| crystal | symmetry | functional | remark | mean electron mass [m_e] |
|---|---|---|---|---|
| C3BrN | P21/m | LDA | doubtful: it relaxed to a cell whose proportions differ from the given one's by over 8% | 0.77 |